Calculated properties

* Zn2AsN3 [Cmc21]: MACE-MPA-0 (machine-learned potential) lowest optical phonon at the zone centre (negative if imaginary) 110.0 cm⁻¹
* Au6Si [P4/mmm]: BEEF-vdW lowest optical phonon at the zone centre (negative if imaginary) 45.08 cm⁻¹
* Ca6IrO [P-31m]: HSE lowest optical phonon at the zone centre (negative if imaginary) 61.57 cm⁻¹
* Al6SbAs5 [R3]: MACE-MPA-0 (machine-learned potential) lowest optical phonon at the zone centre (negative if imaginary) 78.62 cm⁻¹
* V2Ru [I4/mmm]: LDA lowest optical phonon at the zone centre (negative if imaginary) 201.5 cm⁻¹
* La2CrAlO6 [P4/mmm]: CHGNet 0.3.0 (machine-learned potential) (remark: not the ground state) lowest optical phonon at the zone centre (negative if imaginary) -175.4 cm⁻¹
* ScGa2AlN4 [Pmm2]: PET-OMat-S (machine-learned potential) lowest optical phonon at the zone centre (negative if imaginary) 133.7 cm⁻¹
* Zr3Rh [Pm-3n]: GGA-PBEsol lowest optical phonon at the zone centre (negative if imaginary) 90.54 cm⁻¹
* KTaN2 [Fd-3m]: GGA-PBEsol lowest optical phonon at the zone centre (negative if imaginary) -176.3 cm⁻¹, mean electronic relative permittivity 5.873, long-wavelength refractive index (mean over directions) 2.423, birefringence (extraordinary less ordinary index) 0.000
* FrRb2Ag3Sb2 [R-3m]: r²SCAN lowest optical phonon at the zone centre (negative if imaginary) 34.45 cm⁻¹
* YAlB2O6 [R-3]: SevenNet-0 (machine-learned potential) lowest optical phonon at the zone centre (negative if imaginary) 148.5 cm⁻¹
* Ba4SrO5 [I4/m]: GGA-PBEsol lowest optical phonon at the zone centre (negative if imaginary) 52.55 cm⁻¹, mean electronic relative permittivity 4.226, long-wavelength refractive index (mean over directions) 2.056
* Ta4V3 [P6/mmm]: PET-MAD-S 1.6 (machine-learned potential) lowest optical phonon at the zone centre (negative if imaginary) 106.6 cm⁻¹
* Cr7Sn [I4/mmm]: SevenNet-0 (machine-learned potential) (remark: doubtful: it relaxed to a cell whose proportions differ from the given one's by over 8%) lowest optical phonon at the zone centre (negative if imaginary) 92.53 cm⁻¹
* MnZn12 [Im-3]: GGA-PBEsol lowest optical phonon at the zone centre (negative if imaginary) 62.19 cm⁻¹
* Ti2FePt [P4/mmm]: SevenNet-l3i5 (machine-learned potential) (remark: doubtful: it relaxed to a cell whose proportions differ from the given one's by over 8%) lowest optical phonon at the zone centre (negative if imaginary) 101.0 cm⁻¹
* K4ThO4 [C2/m]: GGA-PBEsol lowest optical phonon at the zone centre (negative if imaginary) 93.23 cm⁻¹, mean electronic relative permittivity 3.218, long-wavelength refractive index (mean over directions) 1.794
* SnGeO4 [Cmmm]: SevenNet-0+D3(BJ) (machine-learned potential) lowest optical phonon at the zone centre (negative if imaginary) 119.9 cm⁻¹
* Ru6In5Sn [Cmmm]: PET-OMat-S (machine-learned potential) lowest optical phonon at the zone centre (negative if imaginary) 64.90 cm⁻¹
* Pd6AgAl2 [Fmmm]: GGA-PBEsol lowest optical phonon at the zone centre (negative if imaginary) 71.25 cm⁻¹
* C18H19Br2FeN6O3S2 [Cc]: r2SCAN+rVV10 lowest optical phonon at the zone centre (negative if imaginary) 18.42 cm⁻¹
* YRu2Cd3 [P6/mmm]: GGA-PBEsol lowest optical phonon at the zone centre (negative if imaginary) -27.52 cm⁻¹
* CrPt6Tl [P4/mmm]: SevenNet-l3i5 (machine-learned potential) lowest optical phonon at the zone centre (negative if imaginary) 55.58 cm⁻¹
* ZnAlNSe [R3m]: MACE-MPA-0 (machine-learned potential) lowest optical phonon at the zone centre (negative if imaginary) 114.8 cm⁻¹